* zinc-blende GaP (F-43m), interstitial As: DD-RSH-CAM (remark: the guest may have taken a host atom's site) distance from the As atom to its nearest neighbour, Ga (charge 0) 2.39 Å